{"compound": "W2O5Cl2", "space_group": "C2/m", "method": "HISS", "calculated bandgap energy Eg from HISS [eV]": 3.74, "offset of the lowest direct gap above the band gap calculated with HISS [eV]": 0.13}
{"compound": "HgZnI4", "space_group": "Pban", "method": "HISS", "calculated bandgap energy Eg from HISS [eV]": 2.77, "offset of the lowest direct gap above the band gap calculated with HISS [eV]": 0.00}
{"compound": "KCuAl2Se4", "space_group": "Ama2", "method": "HISS", "calculated bandgap energy Eg from HISS [eV]": 3.16, "offset of the lowest direct gap above the band gap calculated with HISS [eV]": 0.01}
{"compound": "BaHgI2", "space_group": "Fm-3m", "method": "HISS", "calculated bandgap energy Eg from HISS [eV]": 2.98, "offset of the lowest direct gap above the band gap calculated with HISS [eV]": 0.59}
{"compound": "chalcopyrite silver indium selenide", "space_group": "I-42d", "measured": "band gap 1.2 eV (chalcopyrite, 298 K)", "method": "HISS", "calculated bandgap energy Eg from HISS [eV]": 1.32, "offset of the lowest direct gap above the band gap calculated with HISS [eV]": 0.00}
{"compound": "LiCd2AsI2", "space_group": "I-4m2", "method": "HISS", "calculated bandgap energy Eg from HISS [eV]": 2.23, "offset of the lowest direct gap above the band gap calculated with HISS [eV]": 0.20}
{"compound": "Bi2HgSnF5", "space_group": "P-1", "method": "HISS", "calculated bandgap energy Eg from HISS [eV]": 0.72, "offset of the lowest direct gap above the band gap calculated with HISS [eV]": 0.61}
{"compound": "TlInBr2", "space_group": "Pmma", "method": "HISS", "calculated bandgap energy Eg from HISS [eV]": 1.93, "offset of the lowest direct gap above the band gap calculated with HISS [eV]": 0.17}
{"compound": "Rb3BN2", "space_group": "C2/c", "method": "HISS", "calculated bandgap energy Eg from HISS [eV]": 3.13, "offset of the lowest direct gap above the band gap calculated with HISS [eV]": 0.06}